Computed values

BeCdSn2As4 (space group I-4), bismuth substitutional on tin (site 2 of 2), sublattice concentration 1/8; hybrid DFT (HSE06) (remark: doubtful: it includes the strain energy of another functional's geometry); energy of substitution: 1.47 eV